## HfAg3S4 (P-43m), Zr substituting for Hf, 1 in 4
HSE06 hybrid DFT results
average DOS within approximately ±0.4 eV of the Fermi level: 0.604 states/eV per atom

## Ru2PtNiAl4 (P4/mmm)
DFT-LDA results
average DOS within approximately ±0.4 eV of the Fermi level: 0.313 states/eV per atom

## MgFe2Pd9 (P4/mmm), Ru incorporated on the Fe sublattice (Ru_Fe), substituted fraction x = 1/8
DFT (PBEsol) results
average DOS within approximately ±0.4 eV of the Fermi level: 0.889 states/eV per atom
spin polarisation of the electronic states near the Fermi level: -24.07 %
largest local spin magnetic moment μ_spin: 3.323 μ_B

## AgInGa2 (P4/mmm), neutral Ag-on-In antisite defect (Ag_In), 32 atoms/cell
DFT (PBEsol) results
average DOS within approximately ±0.4 eV of the Fermi level: 0.378 states/eV per atom

## CaNiN (calcium nickel nitride) (P42/mmc), Mg incorporated on the Ni sublattice (Mg_Ni), substituted fraction x = 1/8
DFT (PBEsol) results
average DOS within approximately ±0.4 eV of the Fermi level: 0.503 states/eV per atom
spin polarisation of the electronic states near the Fermi level: -11.42 %
largest local spin magnetic moment μ_spin: 0.412 μ_B

## MgLa2Zn4Si3 (P-4m2), Ni incorporated on the Zn sublattice (Ni_Zn) (site 3 of 3), doped with 12.5% nickel
HSE06 hybrid DFT results
remark: doubtful
average DOS within approximately ±0.4 eV of the Fermi level: 0.188 states/eV per atom

## Sc4PdZnAl2 (R-3m), neutral Sc-on-Zn antisite defect (Sc_Zn), 32 atoms/cell
DFT (PBEsol) results
average DOS within approximately ±0.4 eV of the Fermi level: 0.858 states/eV per atom

## MgCu3Zn9 (P-1), neutral Zn vacancy (V_Zn) (12-fold site), 26 atoms/cell
r²SCAN+D3(BJ) results
average DOS within approximately ±0.4 eV of the Fermi level: 0.219 states/eV per atom

## Zr6VSb2 (P31m), In incorporated on the Sb sublattice (In_Sb), substituted fraction x = 1/6
r2SCAN meta-GGA results
average DOS within approximately ±0.4 eV of the Fermi level: 0.837 states/eV per atom

## SrPdP (I41md)
AM05 results
average DOS within approximately ±0.4 eV of the Fermi level: 0.446 states/eV per atom

## Ta6Nb5 (C2/m)
DFT (PBEsol) results
average DOS within approximately ±0.4 eV of the Fermi level: 1.342 states/eV per atom

## Zr5S2 (P-1)
HSE06 hybrid DFT results
average DOS within approximately ±0.4 eV of the Fermi level: 0.511 states/eV per atom

## TaNbC (P3m1)
DFT (PBEsol) results
average DOS within approximately ±0.4 eV of the Fermi level: 0.374 states/eV per atom

## Zr5CuSb3 (P63/mcm), neutral Sb-on-Cu antisite defect (Sb_Cu), 36 atoms/cell
WC results
average DOS within approximately ±0.4 eV of the Fermi level: 0.561 states/eV per atom

## V (vanadium) (Im-3m)
vdW-DF3-opt1 results
average DOS within approximately ±0.4 eV of the Fermi level: 1.644 states/eV per atom

## LuScFe4C4 (F222)
HSE06 hybrid DFT results
average DOS within approximately ±0.4 eV of the Fermi level: 0.421 states/eV per atom

## Sr2Ni2SbAsN (P1)
r²SCAN+rVV10 results
average DOS within approximately ±0.4 eV of the Fermi level: 0.568 states/eV per atom

## TiPd6In (P4/mmm)
MS1 results
average DOS within approximately ±0.4 eV of the Fermi level: 0.519 states/eV per atom

## Sc2SbTe (R-3m), Mo incorporated on the Sc sublattice (Mo_Sc), substituted fraction x = 1/14
HISS results
remark: doubtful: this method may have relaxed the cell to another structure than the given one
average DOS within approximately ±0.4 eV of the Fermi level: 0.319 states/eV per atom

## SrMg2PtGe (I4mm)
optPBE-vdW results
average DOS within approximately ±0.4 eV of the Fermi level: 0.450 states/eV per atom

## CuAsSe (Pnma), neutral Se vacancy (V_Se), 24 atoms/cell
HLE17 results
average DOS within approximately ±0.4 eV of the Fermi level: 0.124 states/eV per atom

## A15 Mo3Ge (Pm-3n), Sb incorporated on the Ge sublattice (Sb_Ge), substituted fraction x = 1/8
HSE12s results
average DOS within approximately ±0.4 eV of the Fermi level: 0.410 states/eV per atom

## Ti2ZnGa (P4/mmm), Sn incorporated on the Ga sublattice (Sn_Ga), substituted fraction x = 1/8
r2SCAN meta-GGA results
average DOS within approximately ±0.4 eV of the Fermi level: 0.800 states/eV per atom

## Zr2Cu2Zn (P4/mbm)
HSE06 hybrid DFT results
average DOS within approximately ±0.4 eV of the Fermi level: 0.668 states/eV per atom

## HfZr2Se3Te3, As incorporated on the Te sublattice (As_Te) (site 3 of 3) in a sheet, substituted fraction x = 1/9
r2SCAN meta-GGA results
average DOS within approximately ±0.4 eV of the Fermi level: 0.139 states/eV per atom

## Ta6CoSn2 (P31m), neutral Ta-on-Sn antisite, 27-atom cell
r²SCAN+SOC results
average DOS within approximately ±0.4 eV of the Fermi level: 0.646 states/eV per atom

## Zr2Nb2WC5 (Cm), neutral W-on-Nb antisite (site 2 of 2), 30-atom cell
DFT-LDA results
average DOS within approximately ±0.4 eV of the Fermi level: 0.317 states/eV per atom

## Sr2Rh5Zn5 (Pmmm), neutral Rh vacancy (V_Rh) (next to 3 Rh and 5 Zn), 24 atoms/cell
DFT (PBEsol) results
average DOS within approximately ±0.4 eV of the Fermi level: 0.584 states/eV per atom

## Ti5MoC4Si2 (P3m1)
DFT-LDA results
average DOS within approximately ±0.4 eV of the Fermi level: 0.324 states/eV per atom

## TiIr2Al (I4/mmm)
DFT (PBEsol) results
average DOS within approximately ±0.4 eV of the Fermi level: 0.280 states/eV per atom

## Fe3Ni13 (P-6m2), Au substituting for Ni (next to 12 Ni), 1 in 39
mBEEF results
average DOS within approximately ±0.4 eV of the Fermi level: 0.661 states/eV per atom
spin polarisation of the electronic states near the Fermi level: -56.56 %
M_tot per cell: 54.56 μ_B
largest local spin magnetic moment μ_spin: 3.131 μ_B

## Nb5GaSn2 (C2/c), neutral Nb vacancy (V_Nb) (15-fold site), 32 atoms/cell
HSE06 hybrid DFT results
average DOS within approximately ±0.4 eV of the Fermi level: 0.487 states/eV per atom